ωB97M-V//r²SCAN+rVV10 predicts that the reaction [C6H6N]* + HfCl4 → Cl* + [C6H6N]HfCl3 at a full inhibitor layer of aniline (bound by aniline + OH* → C6H6N* + H2O; 4.6 per nm²), less one molecule per cell, on hydroxylated monoclinic HfO2(-111), with 2.3 terminal OH and 2.3 bridging OH per nm² (1.31 nm² cell) (remark: not checked against measurements) has a reaction energy (from the separated reactants to the adsorbed products) of -1.00 eV and a reaction energy (from the separated reactants to the separated products) of 0.56 eV.